Simulation summary

RbCe2Br8 (P-1) / DFT-HSE06 / theoretical least direct gap: 0.33 eV